Y2AlSb (Amm2) by r2SCAN+rVV10 -> ratio of absorption cross-section to particle volume for a small sphere suspended in water at wavelengths of 400 to 700 nm 13 μm²/μm³, ratio of absorption cross-section to particle volume for a small sphere suspended in water at wavelengths of 700 to 1350 nm 8.6 μm²/μm³
CuPt3Ca2Si4 (P-4m2) by r²SCAN -> ratio of absorption cross-section to particle volume for a small sphere suspended in water at wavelengths of 400 to 700 nm 30 μm²/μm³, ratio of absorption cross-section to particle volume for a small sphere suspended in water at wavelengths of 700 to 1350 nm 4.6 μm²/μm³
Cu4Mg3P4 (Immm) by r²SCAN -> ratio of absorption cross-section to particle volume for a small sphere suspended in water at wavelengths of 400 to 700 nm 6.4 μm²/μm³, ratio of absorption cross-section to particle volume for a small sphere suspended in water at wavelengths of 700 to 1350 nm 5.3 μm²/μm³
Ga3Pt4HfCa2 (P-4m2) by r²SCAN -> ratio of absorption cross-section to particle volume for a small sphere suspended in water at wavelengths of 400 to 700 nm 22 μm²/μm³, ratio of absorption cross-section to particle volume for a small sphere suspended in water at wavelengths of 700 to 1350 nm 5.7 μm²/μm³
Zr3Co2B2N3 (I4/mmm) by r²SCAN -> ratio of absorption cross-section to particle volume for a small sphere suspended in water at wavelengths of 400 to 700 nm 13 μm²/μm³, ratio of absorption cross-section to particle volume for a small sphere suspended in water at wavelengths of 700 to 1350 nm 7.3 μm²/μm³
GaZn2Sc6 (Immm) by r²SCAN -> ratio of absorption cross-section to particle volume for a small sphere suspended in water at wavelengths of 400 to 700 nm 23 μm²/μm³, ratio of absorption cross-section to particle volume for a small sphere suspended in water at wavelengths of 700 to 1350 nm 5.2 μm²/μm³
AlPtSr2 (R3m) by r2SCAN+rVV10 -> ratio of absorption cross-section to particle volume for a small sphere suspended in water at wavelengths of 400 to 700 nm 46 μm²/μm³, ratio of absorption cross-section to particle volume for a small sphere suspended in water at wavelengths of 700 to 1350 nm 10 μm²/μm³
Au5Cu4Ni (P4/mmm) by r²SCAN -> ratio of absorption cross-section to particle volume for a small sphere suspended in water at wavelengths of 400 to 700 nm 26 μm²/μm³, ratio of absorption cross-section to particle volume for a small sphere suspended in water at wavelengths of 700 to 1350 nm 2.9 μm²/μm³
Al2Ga9Ca3 (Immm) by r²SCAN -> ratio of absorption cross-section to particle volume for a small sphere suspended in water at wavelengths of 400 to 700 nm 9.7 μm²/μm³, ratio of absorption cross-section to particle volume for a small sphere suspended in water at wavelengths of 700 to 1350 nm 4.5 μm²/μm³
InIr2Mg3 (Cmmm) by r²SCAN -> ratio of absorption cross-section to particle volume for a small sphere suspended in water at wavelengths of 400 to 700 nm 20 μm²/μm³, ratio of absorption cross-section to particle volume for a small sphere suspended in water at wavelengths of 700 to 1350 nm 4.4 μm²/μm³
AlMn3C2 (P6_3/mmc) by r²SCAN -> ratio of absorption cross-section to particle volume for a small sphere suspended in water at wavelengths of 400 to 700 nm 11 μm²/μm³, ratio of absorption cross-section to particle volume for a small sphere suspended in water at wavelengths of 700 to 1350 nm 4.5 μm²/μm³
InRhTiMg (P4mm) by r²SCAN -> ratio of absorption cross-section to particle volume for a small sphere suspended in water at wavelengths of 400 to 700 nm 9.7 μm²/μm³, ratio of absorption cross-section to particle volume for a small sphere suspended in water at wavelengths of 700 to 1350 nm 4.2 μm²/μm³